Calculated properties

When MgIn₂Se₂S₂ in R3̄m, #166 is calculated with r2SCAN+rVV10, the electron DOS mass is 0.17 m₀, the density of states effective mass of holes mdh is 8.13 m₀, the smallest splitting between the lowest and next conduction bands near the conduction band minimum is 1.03 eV, the minimum directional electron effective mass is 0.16 m₀, the heaviest principal electron mass is 0.23 m₀ and the energy separation between the CBM and the opposite-spin conduction band edge is 0.00 eV. When KIn₅S₈ in Cm, #8 is calculated with r2SCAN+rVV10, without spin-orbit coupling, at 300 K, the electron DOS mass is 0.20 m₀ and the density of states effective mass of holes mdh is 3.17 m₀. We ran r2SCAN on Li₂SnGeS₄ in I4̄2m, #121 and found that its electron DOS mass is 1.83 m₀, its density of states effective mass of holes mdh is 2.56 m₀, its smallest splitting between the lowest and next conduction bands near the conduction band minimum is 0.38 eV, its minimum directional electron effective mass is 0.30 m₀, its heaviest principal electron mass is 0.91 m₀ and its energy separation between the CBM and the opposite-spin conduction band edge is 0.00 eV. We ran a calculation of effective masses (r2SCAN on HSE06's structure, without spin-orbit coupling) on scheelite HfGeO₄ and found that its electron DOS mass is 2.62 m₀, its density of states effective mass of holes mdh is 9.76 m₀, its average hole effective mass is 3.29 m₀, its smallest splitting between the lowest and next conduction bands near the conduction band minimum is 0.61 eV, its minimum directional electron effective mass is 0.70 m₀ and its heaviest principal electron mass is 2.30 m₀. When Ho2Sn2O7 in Fd-3m is calculated with r2SCAN, the electron DOS mass is 0.35 m₀, the density of states effective mass of holes mdh is 4.46 m₀, the smallest splitting between the lowest and next conduction bands near the conduction band minimum is 1.73 eV, the minimum directional electron effective mass is 0.36 m₀, the heaviest principal electron mass is 0.36 m₀ and the energy separation between the CBM and the opposite-spin conduction band edge is 0.00 eV. We ran r2SCAN+rVV10, without spin-orbit coupling, at 300 K on KScS₂ in R3̄m, #166 and found that its electron DOS mass is 1.88 m₀ and its density of states effective mass of holes mdh is 1.54 m₀. When Bi12OsO20 in I23 is calculated with r2SCAN, the electron DOS mass is 3.27 m₀, the density of states effective mass of holes mdh is 7.61 m₀, the smallest splitting between the lowest and next conduction bands near the conduction band minimum is 0.00 eV, the minimum directional electron effective mass is 1.14 m₀, the heaviest principal electron mass is 1.14 m₀ and the energy separation between the CBM and the opposite-spin conduction band edge is 0.00 eV. We ran r2SCAN on Rb2AlF5 in P4/mmm and found that its electron DOS mass is 0.64 m₀, its density of states effective mass of holes mdh is 20.92 m₀, its smallest splitting between the lowest and next conduction bands near the conduction band minimum is 2.59 eV, its minimum directional electron effective mass is 0.61 m₀, its heaviest principal electron mass is 0.72 m₀ and its energy separation between the CBM and the opposite-spin conduction band edge is 0.00 eV. When GdFeO3-type BiRhO₃ is calculated with r2SCAN, the electron DOS mass is 3.45 m₀, the density of states effective mass of holes mdh is 4.59 m₀, the smallest splitting between the lowest and next conduction bands near the conduction band minimum is 0.00 eV, the minimum directional electron effective mass is 1.35 m₀, the heaviest principal electron mass is 3.97 m₀ and the energy separation between the CBM and the opposite-spin conduction band edge is 0.00 eV. When β-HfMo₂O₈ is calculated with r2SCAN, the electron DOS mass is 1.96 m₀, the density of states effective mass of holes mdh is 6.21 m₀, the smallest splitting between the lowest and next conduction bands near the conduction band minimum is 0.16 eV, the minimum directional electron effective mass is 1.25 m₀, the heaviest principal electron mass is 2.86 m₀ and the energy separation between the CBM and the opposite-spin conduction band edge is 0.00 eV. We ran r2SCAN+rVV10 on Tl₂CdGeTe₄ in I4̄2m, #121 and found that its electron DOS mass is 0.61 m₀, its density of states effective mass of holes mdh is 0.58 m₀, its smallest splitting between the lowest and next conduction bands near the conduction band minimum is 0.86 eV, its minimum directional electron effective mass is 0.23 m₀, its heaviest principal electron mass is 0.24 m₀ and its energy separation between the CBM and the opposite-spin conduction band edge is 0.00 eV. We ran a calculation of effective masses (r2SCAN on HSE06's structure, without spin-orbit coupling) on Ba₄SiBr₄ in C2/m, #12 and found that its electron DOS mass is 0.86 m₀, its density of states effective mass of holes mdh is 4.06 m₀, its average hole effective mass is 1.78 m₀, its smallest splitting between the lowest and next conduction bands near the conduction band minimum is 0.59 eV, its minimum directional electron effective mass is 0.37 m₀ and its heaviest principal electron mass is 3.85 m₀. We ran r2SCAN, without spin-orbit coupling, at 300 K on Ag₂HgGeSeS₃ in Cm, #8 and found that its electron DOS mass is 0.11 m₀ and its density of states effective mass of holes mdh is 2.29 m₀. When La3InTe6 in P21212 is calculated with r2SCAN+rVV10, the electron DOS mass is 0.77 m₀, the density of states effective mass of holes mdh is 1.55 m₀, the smallest splitting between the lowest and next conduction bands near the conduction band minimum is 0.00 eV, the minimum directional electron effective mass is 0.28 m₀, the heaviest principal electron mass is 2.60 m₀ and the energy separation between the CBM and the opposite-spin conduction band edge is 0.00 eV. When FeSi-type RuGe is calculated with r2SCAN, without spin-orbit coupling, at 300 K, the electron DOS mass is 18.41 m₀ and the density of states effective mass of holes mdh is 5.79 m₀. When InGaS3 in P61 is calculated with r2SCAN+rVV10, the electron DOS mass is 0.26 m₀, the density of states effective mass of holes mdh is 7.05 m₀, the smallest splitting between the lowest and next conduction bands near the conduction band minimum is 0.32 eV, the minimum directional electron effective mass is 0.25 m₀, the heaviest principal electron mass is 0.27 m₀ and the energy separation between the CBM and the opposite-spin conduction band edge is 0.00 eV. When Li₂ZnSiTe₄ in I4̄2m, #121 is calculated with r2SCAN+rVV10, the electron DOS mass is 0.44 m₀, the density of states effective mass of holes mdh is 3.14 m₀, the smallest splitting between the lowest and next conduction bands near the conduction band minimum is 1.05 eV, the minimum directional electron effective mass is 0.25 m₀, the heaviest principal electron mass is 0.32 m₀ and the energy separation between the CBM and the opposite-spin conduction band edge is 0.00 eV. We ran r2SCAN+rVV10 on Ti₃Sn₂O₁₀ in Cmm2, #35 and found that its electron DOS mass is 1.18 m₀, its density of states effective mass of holes mdh is 1.80 m₀, its smallest splitting between the lowest and next conduction bands near the conduction band minimum is 0.20 eV, its minimum directional electron effective mass is 0.88 m₀, its heaviest principal electron mass is 2.48 m₀ and its energy separation between the CBM and the opposite-spin conduction band edge is 0.00 eV. We ran a calculation of effective masses (r2SCAN on HSE06's structure, without spin-orbit coupling) on Zr₇O₁₁N₂ in P1, #1 and found that its electron DOS mass is 8.91 m₀, its density of states effective mass of holes mdh is 7.34 m₀, its average hole effective mass is 8.42 m₀, its smallest splitting between the lowest and next conduction bands near the conduction band minimum is 0.01 eV, its minimum directional electron effective mass is 6.37 m₀ and its heaviest principal electron mass is 13.02 m₀. We ran r2SCAN on PbAs₂O₆ in P3̄1m, #162 and found that its electron DOS mass is 0.38 m₀, its density of states effective mass of holes mdh is 1.10 m₀, its smallest splitting between the lowest and next conduction bands near the conduction band minimum is 2.07 eV, its minimum directional electron effective mass is 0.37 m₀, its heaviest principal electron mass is 0.42 m₀ and its energy separation between the CBM and the opposite-spin conduction band edge is 0.00 eV. We ran r2SCAN+rVV10 on In₂SnTe in I4̄2d, #122 and found that its electron DOS mass is 0.01 m₀, its density of states effective mass of holes mdh is 1.08 m₀, its smallest splitting between the lowest and next conduction bands near the conduction band minimum is 1.32 eV, its minimum directional electron effective mass is 0.02 m₀, its heaviest principal electron mass is 0.02 m₀ and its energy separation between the CBM and the opposite-spin conduction band edge is 0.00 eV. We ran a calculation of effective masses (r2SCAN on HSE06's structure, without spin-orbit coupling) on phe-BeP₂N₄ and found that its electron DOS mass is 1.12 m₀, its density of states effective mass of holes mdh is 1.78 m₀, its average hole effective mass is 1.11 m₀, its smallest splitting between the lowest and next conduction bands near the conduction band minimum is 0.28 eV, its minimum directional electron effective mass is 0.47 m₀ and its heaviest principal electron mass is 2.02 m₀. When AsTeSe2 in P1 is calculated with a calculation of effective masses (r2SCAN on HSE06's structure, without spin-orbit coupling), the electron DOS mass is 2.70 m₀, the density of states effective mass of holes mdh is 5.38 m₀, the average hole effective mass is 2.96 m₀, the smallest splitting between the lowest and next conduction bands near the conduction band minimum is 0.17 eV, the minimum directional electron effective mass is 0.60 m₀ and the heaviest principal electron mass is 5.65 m₀. We ran a calculation of effective masses (r2SCAN on HSE06's structure, without spin-orbit coupling) on MgZn3Se4 in P-43m and found that its electron DOS mass is 0.15 m₀, its density of states effective mass of holes mdh is 2.43 m₀, its average hole effective mass is 0.81 m₀, its smallest splitting between the lowest and next conduction bands near the conduction band minimum is 1.35 eV, its minimum directional electron effective mass is 0.15 m₀ and its heaviest principal electron mass is 0.15 m₀. When cubic perovskite BaSiO₃ is calculated with r2SCAN, the electron DOS mass is 0.26 m₀, the density of states effective mass of holes mdh is 6.87 m₀, the smallest splitting between the lowest and next conduction bands near the conduction band minimum is 3.93 eV, the minimum directional electron effective mass is 0.26 m₀, the heaviest principal electron mass is 0.26 m₀ and the energy separation between the CBM and the opposite-spin conduction band edge is 0.00 eV. When Cu2InAlSe4 in I-4 is calculated with r2SCAN+rVV10, the electron DOS mass is 0.11 m₀, the density of states effective mass of holes mdh is 2.46 m₀, the smallest splitting between the lowest and next conduction bands near the conduction band minimum is 1.41 eV, the minimum directional electron effective mass is 0.11 m₀, the heaviest principal electron mass is 0.13 m₀ and the energy separation between the CBM and the opposite-spin conduction band edge is 0.00 eV. When MgBe₂Se₃ in Cmc2₁, #36 is calculated with a calculation of effective masses (r2SCAN on HSE06's structure, without spin-orbit coupling), the electron DOS mass is 1.54 m₀, the density of states effective mass of holes mdh is 1.49 m₀, the average hole effective mass is 1.07 m₀, the smallest splitting between the lowest and next conduction bands near the conduction band minimum is 0.08 eV, the minimum directional electron effective mass is 0.36 m₀ and the heaviest principal electron mass is 0.90 m₀. When SrWN₃ in P1, #1 is calculated with r2SCAN, the electron DOS mass is 4.50 m₀, the density of states effective mass of holes mdh is 5.05 m₀, the smallest splitting between the lowest and next conduction bands near the conduction band minimum is 1.27 eV, the minimum directional electron effective mass is 0.57 m₀, the heaviest principal electron mass is 41.31 m₀ and the energy separation between the CBM and the opposite-spin conduction band edge is 0.00 eV. When Lu₂SiI₂ in R3̄m, #166 is calculated with r2SCAN, the electron DOS mass is 1.73 m₀, the density of states effective mass of holes mdh is 2.02 m₀, the smallest splitting between the lowest and next conduction bands near the conduction band minimum is 2.62 eV, the minimum directional electron effective mass is 0.23 m₀, the heaviest principal electron mass is 8.22 m₀ and the energy separation between the CBM and the opposite-spin conduction band edge is 0.00 eV. We ran r2SCAN+rVV10 on Mg₂CdO₃ in P3̄m1, #164 and found that its electron DOS mass is 0.33 m₀, its density of states effective mass of holes mdh is 6.56 m₀, its smallest splitting between the lowest and next conduction bands near the conduction band minimum is 3.98 eV, its minimum directional electron effective mass is 0.31 m₀, its heaviest principal electron mass is 0.35 m₀ and its energy separation between the CBM and the opposite-spin conduction band edge is 0.00 eV. We ran r2SCAN on Mg₅(AsO₄)₃F in P6₃/m, #176 and found that its electron DOS mass is 0.43 m₀, its density of states effective mass of holes mdh is 12.10 m₀, its smallest splitting between the lowest and next conduction bands near the conduction band minimum is 1.86 eV, its minimum directional electron effective mass is 0.41 m₀, its heaviest principal electron mass is 0.49 m₀ and its energy separation between the CBM and the opposite-spin conduction band edge is 0.00 eV. When Cs₅Te₃ in I4/m, #87 is calculated with r2SCAN, without spin-orbit coupling, at 300 K, the electron DOS mass is 3.51 m₀ and the density of states effective mass of holes mdh is 12.47 m₀.